transition-state theory on r2SCAN+rVV10 run on bare Pt(111) slab, H2O adsorbed on a full inhibitor layer of (dimethylamino)trimethylsilane (bound by SiMe3(NMe2) → SiC5H14N* + ½ H2; 1.8 per nm²), 1.67 nm² supercell, gas pressure 10 Pa (remark: this method missed its lab check on layers' densities and losses) finished: log10(equilibrium coverage) of the molecularly adsorbed species at 250 °C, as a fraction of sites and with reactions neglected = -7.0
HSE06 on r2SCAN geometries run on amorphous InGaZnO_x (In/Ga/Zn molar ratio 5/1/6), In atom (neighbours O at 2.09, 2.18, 2.24, 2.26 and 2.33 Å; H at 1.87 Å; nearest metal In at 3.06 Å; 1.87 Å from the defect) at an O vacancy holding two H (charge 0; as two H on metals; the missing O was bonded to 3 In; nearest metals In at 2.0 Å, In at 2.4 Å, In at 2.5 Å, In at 2.6 Å and In at 3.1 Å) (remark: such values missed their lab check, which had only other elements; a learned potential made the glass; includes a lasting rearrangement of the glass) finished: ¹¹⁵In C_Q = -188 MHz, asymmetry parameter η of the electric field gradient tensor = 0.63
r2SCAN+rVV10//PBE0-D3(BJ) run on gas-phase reaction Al(CH3CH(CH2)CH3)2Cp → AlCp + CH3CH(CH3)CH2CH2CH(CH3)CH3 (remark: not checked against measurements) finished: reaction enthalpy at 298 K = 45.6 kJ/mol
r2SCAN+rVV10 run on bare RuAl(110), S atom (in C4H4S; bonded to C, and to 2 Ru and Al of the surface) of reacted thiophene (rearranged), coverage 1.00 per nm² (remark: other products may be lower) finished: d(S–C) = 2.01 Å, closest S–Ru contact distance to the surface = 2.31 Å, maximum bond length r_max(S–Ru_surf) = 2.33 Å, adsorbate–substrate bond distance d(S–Al) = 2.37 Å, vertical offset Δz from the highest non-H atom of the pre-adsorption surface = 1.8 Å
transition-state theory on r2SCAN+rVV10 run on a-TiO2 (4.1 OH nm⁻²) with adsorbed Mo(CO)5 formed from Mo(CO)6 by release of CO, reaction Mo(CO)5* + H2 → Mo(CO)5(H2) (which leaves the surface), 1.46 nm² supercell, gas pressure 10 Pa (remark: not checked against measurements; one patch of a glass that a learned potential made) finished: log₁₀ of the net reaction rate per surface site (s⁻¹) at 150 °C, side reactions ignored = -4.8, log₁₀ of the net reaction rate per surface site (s⁻¹) at 250 °C, side reactions ignored = -3.2, log₁₀ of the net reaction rate per surface site (s⁻¹) at 350 °C, side reactions ignored = -2.0, log₁₀ of the net reaction rate per surface site (s⁻¹) at 450 °C, side reactions ignored = -1.2
PBEsol on r2SCAN+rVV10 geometries run on substrate-free HfO2 film with a thickness of 6 cation layers, cut parallel to the (001) plane of the polar Pca21 crystal, polar axis [001], 1×2 slab with 2 OH⁻ added to the positively poled face and 2 H⁺ to the negatively poled face, 2 Hf replaced by In and 1 O removed per 52 Å² cell, In in the outermost cation layer of the positively poled face (remark: not checked against measurements; includes a lasting rearrangement of the host; sensitive to the arrangement of H) finished: change in vacuum-level offset upon doping (positive-polarization face minus negative-polarization face) = 0.67 eV
ωB97M-V/SMD//B3LYP-D4 with no outer waters and a literature proton hydration energy run on aqueous-phase reaction CoF2(H2O)4 → CoF2(OH)(H2O)⁻ + 2 H2O + H⁺ (remark: this method missed its lab check; the method's mean absolute error on like measurements is 4.1 log units) finished: −log Ka at 25 °C = 8.8, standard reaction free energy ΔG° at 25 °C = 50.0 kJ/mol
ωB97M-V//ωB97X-D3(BJ) run on gaseous TaCl5(NH3), name: amminepentachlorotantalum finished: Ta-centred 5d character of the orbital holding the additional electron in the structurally relaxed anion = 68 %, Cl-centred 3p character of the orbital holding the additional electron in the structurally relaxed anion = 23 %, fraction of the relaxed anion's excess-electron orbital outside the occupied free-atom shells = 7 %, root-mean-square orbital radius r_rms of the excess electron (relaxed anion) = 1.7 Å
r2SCAN on r2SCAN+rVV10 geometries run on amorphous Si-O-C network in which 9% of the atoms are C and none are H (model stoichiometry Si42C10O64), one Cl2 molecule, passing through a ring of 12 Si, 2 C and 10 O at one periodic cell's bottleneck, centred 2.88 Å from the nearest atom of the undisturbed structure, closest contact 2.93 Å between Cl of the gas and O of the glass (remark: not checked against measurements; the glass is a bond-switching model; for the intact gas, which may also react with the glass; the top is approximate, as no saddle converged) finished: percolation barrier for permeation through the glass, measured from the free gas = 0.17 eV, diffusion energy barrier ΔE_diff (top of the easiest pathway through the glass, with the lowest-energy site as zero) = 0.37 eV
transition-state theory on r2SCAN+rVV10 run on clean (100) surface of TiN, reaction [C6H6N]* + Mo(PhEt)2 → [C6H6N]Mo(PhEt)* + PhEt (Mo(PhEt)2 = bis(ethylbenzene)molybdenum) at a full inhibitor layer of aniline (bound by aniline → C6H6N* + ½ H2; 4.5 per nm²), 1.78 nm² supercell, gas pressure 10 Pa (remark: not checked against measurements; a structure isn't fully relaxed; from a constrained structure, not a true saddle; the final products' energy is unknown; with estimated vibrations) finished: log₁₀ of the net reaction rate per surface site (s⁻¹) at 150 °C, side reactions ignored = -67.6, log₁₀ of the net reaction rate per surface site (s⁻¹) at 250 °C, side reactions ignored = -55.0, log₁₀ of the net reaction rate per surface site (s⁻¹) at 350 °C, side reactions ignored = -46.5
PBEsol (partly with r2SCAN force constants) + T-matrix and Boltzmann transport run on zincblende boron phosphide, H_i, [defect] = 1×10²⁰ cm⁻³, q = -1, ignoring scattering from mobile carriers (remark: the same calculation in r2SCAN missed its lab check on dopants that give free carriers; from a small supercell, whose images affect the defect strongly) finished: mode-averaged phonon-defect scattering rate at ν = 1.5 THz = 0.011 ns⁻¹, mode-averaged phonon-defect scattering rate at ν = 2 THz = 0.037 ns⁻¹, mode-averaged phonon-defect scattering rate at ν = 3 THz = 0.22 ns⁻¹, mode-averaged phonon-defect scattering rate at ν = 4 THz = 1.0 ns⁻¹, mode-averaged phonon-defect scattering rate at ν = 6 THz = 70 ns⁻¹, mode-averaged phonon-defect scattering rate at ν = 8 THz = 76 ns⁻¹
r2SCAN+rVV10 run on freestanding Hf0.5Zr0.5O2 membrane with (112) faces and 8 cation layers, derived from the tetragonal P42/nmc polymorph, Miller indices referred to a 3.6 × 3.6 × 5.2 Å cell, alternating Hf and Zr planes, under -3% biaxial strain, clean surfaces (remark: not checked against measurements) finished: tension-positive in-plane stress of the strain-matched bulk in the direction of the 4.91 Å cell edge = -15.61 GPa, in-plane stress σ orthogonal to the 4.91 Å cell vector (bulk reference at the same strain, + tensile, − compressive) = -5.50 GPa, unsigned in-plane shear stress of the strain-matched bulk in the direction of the 4.91 Å cell edge = 0.02 GPa